First-principles data

Calculations on a (001)-oriented surface of rock salt strontium polonide (slab thickness = 6.8 Å) with hybrid DFT (HSE06) yield an electron affinity χ of 2.33 eV.
Calculations on a (100)-oriented surface of SnAg₂CaS₄ (I4̄2m, No. 121) (slab thickness = 15.3 Å) with optB88-vdW yield an electron affinity χ of 4.60 eV.
Calculations on a (010)-oriented surface of TlCsTeSe₂ (C2/m, No. 12) (slab thickness = 5.4 Å) with DFT (r2SCAN) yield an electron affinity χ of 2.54 eV.
With HISS, we obtain for the (100) surface of BaAlSiF (P4/nmm) (12.6 Å film) an electron affinity χ of 3.05 eV.
With hybrid DFT (HSE06), we obtain for a film with its surfaces parallel to the (100) planes of TiGeO₄ (film thickness ~9 Å, plane indexed on the ordered lattice, Sn replacing the outermost Ti atoms) an electron affinity χ of 4.29 eV.
Calculations on a (100)-oriented surface of Ga₃In₂AsSb₄ (Imm2, No. 44) (slab thickness = 8.7 Å) with WC yield an electron affinity χ of 3.81 eV.
With r2SCAN+D4, we obtain for a (100)-oriented surface of AuCuCs₂I₆ (I4/mmm, No. 139) (slab thickness = 12.1 Å) an electron affinity χ of 4.99 eV.
With vdW-DF-cx, we obtain for a 2D slab of Sb₄S₃Te₃ (P2/m, No. 10) (2-layer stack) (remark: doubtful: the cells may differ in a second way, such as a distortion that only some of them made, so their differences needn't come from the stated change) an electron affinity χ of 4.96 eV.
With HSE06+D3, we obtain for a 2D slab of ScBr₃ (scandium tribromide) (R3̄, No. 148) (4-layer stack) (remark: doubtful: the cell may not be fully relaxed) an electron affinity χ of 3.66 eV.
With HSEsol, we obtain for the (010) surface of GeSiO4 (Cmmm) (15.3 Å film) an electron affinity χ of 4.60 eV.
With DFT (LDA), we obtain for the (010) surface of CdZn3S2Se2 (Cm) (5.9 Å film) an electron affinity χ of 3.83 eV.
With r2SCAN+D3(BJ)-ATM, we obtain for a (100)-oriented surface of Ba₅Se₄Te (Immm, No. 71) (slab thickness = 7.0 Å) an electron affinity χ of 2.31 eV.
Calculations on a (112̄0)-oriented surface of GaCaLiF₆ (P312, No. 149) (slab thickness = 10.2 Å) with PBEsol+D3(BJ) yield an electron affinity χ of 3.13 eV.
With DFT (LDA), we obtain for a (112̄0)-oriented surface of Al₃In₂P₃Sb₂ (R3m, No. 160) (slab thickness = 4.2 Å) an electron affinity χ of 3.92 eV.
Calculations on a (100)-oriented surface of LaNaRb₂F₆ (I4/m, No. 87) (slab thickness = 9.5 Å) with DFT (PBEsol) yield an electron affinity χ of 1.75 eV.
With DFT (r2SCAN), we obtain for a (112̄0)-oriented surface of LaCsTe₂ (R3̄m, No. 166) (slab thickness = 9.4 Å) an electron affinity χ of 2.38 eV.
With DFT (r2SCAN), we obtain for a (001)-oriented surface of Bi₂O₂Se (bismuth oxyselenide) (C2/c, No. 15) (slab thickness = 11.5 Å) an electron affinity χ of 4.21 eV.
With hybrid DFT (HSE06), we obtain for a (110)-oriented surface of Cu₃InO₂ (Cmce, No. 64) (slab thickness = 9.2 Å) an electron affinity χ of 3.83 eV.
Calculations on a 2D slab of PtSn₂Hf₂Se₁₀ (Cm, No. 8) (layer count 1) with hybrid DFT (HSE06) yield an electron affinity χ of 4.68 eV.
With optB88-vdW, we obtain for a sheet of HfSnPtS6 (P312) (1 layer) an electron affinity χ of 5.06 eV.
Calculations on the (100) surface of Rb2RuCl4Br2 (I4/mmm) (3.6 Å film) with r2SCAN+SOC yield an electron affinity χ of 5.45 eV.
With HSE12s+SOC, we obtain for a 2D slab of CuAsSe₂ (Pnma, No. 62) (2-layer stack) an electron affinity χ of 4.48 eV.
Calculations on a (001)-oriented surface of BeP₂ (beryllium diphosphide) (P4₁2₁2, No. 92) (slab thickness = 4.2 Å) with MGGAC yield an electron affinity χ of 3.87 eV.
Calculations on a 2D slab of NiO₂ (nickel dioxide) (R3̄m, No. 166) (4-layer stack) with DFT (LDA) yield an electron affinity χ of 7.22 eV.